ZnInAlTe4 (space group I-4) was studied in r2SCAN (remark: without LO-TO splitting), where its ω_max(Γ) equals 311 cm^-1.